Computed values

* W(110), with half a layer of O in threefold hollows (2×1), reaction H2S → SH* + H* (dissociative adsorption), 1.13 nm² cell: rev-vdW-DF2//r2SCAN+rVV10 (remark: r2SCAN+rVV10 missed its lab check on barriers) activation barrier relative to the adsorbed state 0.21 eV, TS energy vs. separated reactants -0.49 eV, reverse barrier 1.38 eV
* amorphous SiO2 surface with 4.1 OH groups per nm², band of the rock of CH2 bonded to C and N (mixed with the rock of CH3 bonded to C; one mode per cell) at the reacting site before the step (O)2Hf(NEtMe)2* + H2O → (O)2Hf(NEtMe)(OH)* + HNEtMe (earlier: Hf(NEtMe)4 binds at O-H and loses NEtMe as HNEtMe, then the grafted group loses NEtMe as HNEtMe to another O-H), slab model with a cell area of 1.5 nm²: r2SCAN+rVV10 (remark: not checked against measurements; one small patch, and a learned potential made the glass) IR intensity per cell with the field normal to the surface 0.3 km/mol
* B4C [Cm, monoclinic], Pt_{i} defect: r2SCAN with HSE06 band edges (remark: a lower state may be missing; spin-orbit coupling matters here, and is left out; less sure for a partly filled d or f shell; an unsure finite-size correction; the host's gap may be too narrow) (+2/+1) thermodynamic transition level above the valence band edge 0.55 eV, (+2/+1) thermodynamic transition level below the conduction band edge 3.24 eV
* aqueous oxidation of the Si-Si bond of SiH2-SiH2 in the ring SiH2(SiH2)4 (a cluster model of amorphous silicon) by H2O2, explicit solvation by 3 extra waters, 1 molar etchant, oxidation in more than one elementary step: ωB97M-V/SMD//B3LYP-D4 (remark: this method missed its lab check) gas-phase electronic term ΔE‡_gas of the Gibbs energy of activation at 25 °C 62.9 kJ/mol, solvation contribution to the Gibbs free energy of activation (implicit solvent, 25 °C) 16.2 kJ/mol, vibrational zero-point term in the activation Gibbs energy at T = 25 °C -1.4 kJ/mol, thermal enthalpy contribution to the Gibbs free energy of activation at 25 °C -1.2 kJ/mol, ΔG‡ − ΔH‡ at 25 °C (entropic term, −TΔS‡) 55.2 kJ/mol
* NbLiO3 [R3c, rhombohedral], LiNbO3-type structure, under hydrostatic tension: RPBE (remark: past the first instability in r2SCAN) stress under hydrostatic tension at 4% mean linear strain 5.56 GPa
* amorphous Ta2O5 with a surface OH concentration of 4.7 per nm², reaction O-H* + Zr(NEtMe)4 → O-Zr(NEtMe)3* + HNEtMe (first ligand exchange), 1.27 nm² simulation cell: RPBE//r2SCAN+rVV10 (remark: not checked against measurements; one patch of a glass that a learned potential made) energy of reaction between isolated reactants and isolated products -0.88 eV, energy of the separated products relative to the separated reactants, at the best site found -0.93 eV, product-complex energy relative to the separated reactants (products adsorbed, not yet desorbed) -0.66 eV, energy required to desorb the gaseous product -0.21 eV
* clean (001) surface of monoclinic HfO2, ordered monolayer of the thiol C11H25NS (R-SH → RS* + H*, R = 11-aminoundecyl, H* on a surface anion), 1-molecule cell, 3.79 molecules/nm²: BEEF-vdW on rev-vdW-DF2 geometries (remark: this kind of calculation missed its lab check; such changes were mostly too negative; the surface may rebuild to a lower form) work function change upon coating (vacuum level shift, no band bending) -1.07 eV
* interstitial La in amorphous In2O3, charge state q = +3, lowest-energy site per supercell, averaged over supercells: r²SCAN (remark: a learned potential made the glass) Q_B(La) 2.19 e, M_tot 0.0 μB
* the aqueous cleavage of the Ge-N bond of GeF3-NHGe(OH)3 (a cluster model of the oxidised surface of a nitride of Ge) by water, 3 further explicit waters, in pure water, associative path: ωB97M-V/C-PCM//B3LYP-D4 (remark: this method missed its lab check; no saddle was found, so a constrained structure stands in for it) relative Gibbs energy of TS1 (Ge-O formation, 25 °C, separated reactants taken as zero) 16.3 kJ/mol
* reaction 1/2 [ScBr3]2(g) + 4 SiCl4(g) + 7/2 H2(g) → ScSi(s) + 3 SiBrCl3(g) + 7 HCl(g): optB88-vdW//rev-vdW-DF2 (remark: this method missed its lab check, putting depositions too far uphill) reaction energy (electronic) 7.15 eV, Gibbs free energy change at 200 °C for gaseous reactants and products each at 1 bar 5.54 eV, Gibbs free energy change at 300 °C for gaseous reactants and products each at 1 bar 5.21 eV, Gibbs free energy change at 400 °C for gaseous reactants and products each at 1 bar 4.87 eV
* amorphous indium gallium oxide with an atomic In:Ga ratio of 1:5, O atom (bonded to 2 In and 2 Ga; 2.68 Å from the defect) at an O vacancy holding two H (charge 0; as two H on metals; the missing O was bonded to 3 Ga; nearest metals Ga at 2.0 Å, Ga at 2.1 Å, Ga at 2.5 Å, Ga at 3.4 Å and In at 3.5 Å): HSE06 on r2SCAN geometries (remark: such values missed their lab check; a learned potential made the glass) C_Q(¹⁷O) 2.51 MHz
* (In, P) co-doped anatase TiO2 (1 In_Ti + 1 P_Ti in 16 f.u.), zero-stress geometry in Pm, lowest-energy atomic arrangement found, directions of the perfect anatase cell, taking a ≤ b: PBEsol (remark: the same calculation in PBEsol on the r2SCAN+rVV10 structure missed its lab check) electronic dielectric constant along a 6.52, ε_∞ (E ∥ b) 6.03, optical-frequency dielectric constant for E ∥ c 5.66
* amorphous indium gallium zinc oxide with an atomic ratio of In:Ga:Zn = 2:1:2, O atom (bonded to 1 In and 3 Zn; 3.07 Å from the defect) at an O vacancy with one H 3.2 Å away (charge -1; as H on metal; the missing O was bonded to 1 In, 1 Ga and 2 Zn; the metals nearest to the vacant site are Ga at 1.5 Å, In at 1.9 Å, Zn at 2.2 Å, In at 3.0 Å and In at 3.6 Å): HSE06 on r2SCAN geometries (remark: such values missed their lab check; a learned potential made the glass; metals trap two of the electrons, and in HSE06 such forms are almost never as stable as charge +1) C_Q(¹⁷O) -1.66 MHz
* amorphous SiBCN with 8% H and one added Ni atom, q = 0, cell-to-cell mean: HSE06 on r2SCAN geometries (remark: not checked against measurements; the glass is a bond-switching model; the guest binds to a flaw of the glass in some cells; a lower path may be missing) E_m for migration 10 Å away from the lowest-energy site 2.86 eV
* F-covered Ge(110) with one adatom bound to each topmost Ge, etch step (*Ge)GeF3 + *Ge-F → *Ge + *Ge + GeF4(g) (GeF4 leaving, with a neighbour's F; once the site has reacted with 2 F2), lateral cell size: 1.36 nm²: HSE06-D3(BJ)//r2SCAN+rVV10 with a ωB97M-V cluster correction (remark: r2SCAN+rVV10 missed its lab check on barriers; may include the relief of strain in an etched pit; other bonds change too) backward activation energy E_a,b (adsorbed products as reference) 0.25 eV
* reaction Ir(C2H4)2(acac)* → Ir(CH3C(O)CC(CH3)O)(C2H4)2* + H* on Ir(111) precovered with 5.6 CO per nm², 1.61 nm² cell, acac: acetylacetonate: optB88-vdW//rev-vdW-DF2 (remark: the same calculation in rev-vdW-DF2 missed its lab check on clean surfaces' barriers; the barrier may be too high, as the path starts above the reactants' lowest state; it binds differently on the clean surface) transition-state energy relative to that on the clean surface, both referenced to the gas phase 1.20 eV
* HfO2/SiO2 on strained Si0.75Ge0.25(001) lattice-matched in plane to Si, Si atom (bonded to 1 S at 2.11 Å, 2 Ge at 2.34 Å and 1 Si at 2.42 Å; bonded to the added S; 0.9 Å into the Si0.75Ge0.25 from the Si0.75Ge0.25/SiO2 interface at the channel's lower face) at a Si dangling bond (backed by two Ge and one Si) with added S (charge -1; 0.2 Å into the Si0.75Ge0.25 from the Si0.75Ge0.25/SiO2 interface at the channel's lower face) in a stack: PBEsol ΔSCF on HSE06 geometries (remark: atoms' shifts narrowly missed their lab check; one small model of the interface; the alloy is an ordered stand-in; the frozen core made Si's shifts 12% too large in test molecules) Si 2p BE shift vs. the same atom without the defect 0.34 eV, initial-state contribution to the Si 2p core-level shift relative to the same atom without the defect 0.39 eV, Si 2p chemical shift due to final-state effects, relative to the same atom in the defect-free system -0.05 eV
* bare β-Ga2O3(010), N atom (in NH2; bonded to 2 H, and to 2 Ga of the surface) of the adsorbed product of the step NH3 → NH2* + H* (NH3 dissociates at a bond to H), coverage 0.73 per nm²: HSE06 ΔSCF on r2SCAN+rVV10 geometries (remark: its lab check passed, but had no case like this; the surface is metastable, as it has a lower form; the product may have lower forms) N 1s core-level binding energy (CLBE, from the surface's pre-adsorption vacuum level, aligned to one measured peak) 405.35 eV
* bare GaAs(110), surface Ga atom (bonded to 3 As, and to N of the adsorbate; 0.4 Å below the adsorbate-free surface's top heavy atom) beside intact adsorbed NH3, coverage 0.74 per nm²: r2SCAN on r2SCAN+rVV10 geometries ground-state q_Bader(Ga) 0.84 e, Q_Bader of Ga (final state, incl. core-hole charge) 0.80 e
* a P vacancy with added H near the interface of pseudomorphic In0.5Ga0.5As on InP(001), 2.3 Å into the InP from interface 1: HSE06 (remark: one site in one model; a metastable level; this method missed its lab check) +1/0 CTL relative to the In0.5Ga0.5As VBM 0.02 eV
* RuO2 [P4_2/mnm, tetragonal], diffusion of interstitial N, N on the O site with that atom kicked out in the ground state, at the highest saddle point for 3D diffusion, where N has 2 O and 2 Ru neighbors: r²SCAN (remark: run without spin, though r2SCAN would give the crystal moments; rough, from a coarse k-mesh) Ω_rel 5.5 Å³
* amorphous indium gallium oxide with an atomic In:Ga ratio of 1:1, Ga atom (bonded to 4 O; to 5 O without the defect; 2.22 Å from the defect) at an O vacancy (charge +2; the missing O was bonded to 1 In and 2 Ga; nearest metals Ga at 2.2 Å, Ga at 2.3 Å, In at 2.5 Å, Ga at 2.8 Å and Ga at 3.6 Å): r²SCAN (remark: such values missed their lab check; a learned potential made the glass) ⁷¹Ga quadrupole coupling C_Q (eQV_zz/h) -29.9 MHz, asymmetry parameter of the nuclear quadrupole interaction 0.21
* Cu(acac)2 adsorbed on Al/Cu-terminated η2-CuAl(001) (axes b < c < a), acac: acetylacetonate: detailed balance with unit sticking on rev-vdW-DF2 (remark: this method missed its lab check on binding energies) log10 of the desorption rate constant in s⁻¹ at 200 °C -28.3, log10 of the desorption rate constant in s⁻¹ at 300 °C -20.1, log10 of the desorption rate constant in s⁻¹ at 400 °C -14.5
* 4H-SiC, vanadium replacing Si neighboring a Si vacancy defect, 4H polytype, charge -2, spin 1/2, on the hexagonal site of Si and the quasi-cubic site of Si, about C1 symmetry, nucleus: C with 3 Si at 1.82 to 1.83 Å, with the most spin: HSE06 (remark: the ground state is unsure) A(¹³C) principal value (smallest in magnitude) 65.6 MHz, principal ¹³C hyperfine coupling constant of intermediate magnitude 65.9 MHz, largest-magnitude principal value of the ¹³C hyperfine tensor 229 MHz, core spin-polarisation contribution to the ¹³C Fermi contact term -62.3 MHz